[RPBE] isolated F adatom on Cu(111) (remark: the same calculation in r2SCAN+rVV10 missed its lab check on barriers): hopping diffusion barrier in the easiest direction = 0.068 eV
[r2SCAN+rVV10] a single Mn adatom on Mo(110) (remark: this method missed its lab check on barriers): hopping diffusion barrier in the easiest direction = 0.270 eV
[r2SCAN+rVV10] isolated W adatom on W(110) with 0.25 ML of Ga substituted into the surface layer (remark: not checked against measurements; the added element's arrangement is assumed): hopping diffusion barrier in the easiest direction = 1.658 eV, barrier for exchange with a surface atom = 1.782 eV
[DFT (PBEsol)] a single W adatom on Ru(0001) with Al in a quarter of its top layer (remark: not checked against measurements; the added element's arrangement is assumed): hopping diffusion barrier in the easiest direction = 1.609 eV